First-principles data

Formula; Symmetry; Case; Theory; Remark; Result; measured
CrB-type ScSi; Cmcm; -; r²SCAN; -; "G 76 GPa; Young's modulus 185 GPa"; -
Sc2TiSb2S8; C2/m; -; HSE06+D3; -; theoretical band gap 1.52 eV; -
Cs2Cu2TiTe4; C222; -; r²SCAN; -; "G 16 GPa; Young's modulus 39 GPa"; -
NbCr4C2N; R-3m; -; r²SCAN; -; "density 6.37 g/cm³; cohesive energy Ec 5.31 eV atom⁻¹; DOS at EF 0.355 per eV per atom"; -
Fe13V8O32; C2/m; (111) surface; r²SCAN; -; surface energy per unit area 1.12 J m-2; -
Ag3ZrNbS5; P3; -; r2SCAN+rVV10; -; "density 5.40 g/cm³; decomposition energy ΔEd (compound minus competing phases) 37 meV per atom; cohesive energy Ec 4.68 eV atom⁻¹; DOS at EF 0.14 per eV per atom"; -
LaCr3Sn; P2_1/m; -; r²SCAN; -; "maximum local magnetic moment 3.07 μB; Js 0.00 T; Fermi-level spin polarization magnitude 0.00 %"; -
Tl2HgCd3Te5; Pm; -; DD-RSH-CAM with spin-orbit coupling; -; theoretical band gap 1.14 eV; -
Al3NTe3; P-3m1; -; r2SCAN+rVV10; -; volume 25.0 Å^3/atom; -
CuAsO3; Pnna; -; HSE; -; "theoretical smallest direct band-gap energy Eg,dir 2.22 eV; theoretical SOC-corrected band gap 2.21 eV"; -
Sc4O; Cmce; -; r²SCAN; the magnetic order is undecided; "maximum local magnetic moment 0.23 μB; Js 0.30 T; Fermi-level spin polarization magnitude 50 %; energy by which FM order is favored over the best competing order 3 meV per magnetic atom"; -
ZrNO4; P-1; -; r2SCAN+rVV10; -; theoretical band gap 1.77 eV; -
KNiMoO4F; C2/c; -; HSE; -; "theoretical smallest direct band-gap energy Eg,dir 4.72 eV; theoretical SOC-corrected band gap 4.68 eV"; -
Cs3LiAg2Bi2(100); C2/m; -; r²SCAN; -; surface energy per unit area 0.22 J m-2; -
Cs12Ag2S5; I4/mmm; -; HSE; -; "theoretical smallest direct band-gap energy Eg,dir 1.51 eV; theoretical SOC-corrected band gap 1.51 eV"; -
AgAuIn2Te4; P-42m; -; r2SCAN+rVV10; -; magnetic moment 0.00 μ_B/atom; -
SmCu3Fe4O12; Im-3; -; r2SCAN+U; 4f moments left out; "maximum local magnetic moment 3.91 μB; Js 0.00 T; energy by which FM order is favored over the best competing order -196 meV per magnetic atom"; -
CsInO2; I-42d; -; HSE; -; theoretical band gap 3.37 eV; -
NiCoS4; P21/c; double counting: fixed, bands: r2scan, kelvin: 600; r2SCAN+DMFT at 600 K with a fixed double counting, paramagnetic; -; "PM-state E_gap (DMFT) 0.0 eV; largest persistent on-site moment along one axis in the paramagnetic DMFT solution 0.55 μB"; -
2H-WTe2; P63/mmc; (0001) surface; r2SCAN+rVV10; -; ionization potential 4.84 eV; -
Sc3HfH8; R-3m; -; r²SCAN; -; volume 8.9 Å^3/atom; -
LaRhO3; Pnma; -; G0W0 with the Bethe-Salpeter equation (from r2SCAN); -; "theoretical optical energy gap from BSE on top of G0W0 1.48 eV; lowest direct exciton energy (G0W0+BSE) 1.49 eV; theoretical excitonic binding energy entering the optical bandgap 0.16 eV"; band gap = 1.6 eV (perovskite, approximate value)
NaAcAlNbO6; R3; -; HSE; -; theoretical band gap 4.48 eV; -
CsIn4Bi3; R-3c; -; r2SCAN with spin-orbit coupling; -; E_inv (r2SCAN, negative for inverted bands) -1.15 eV; -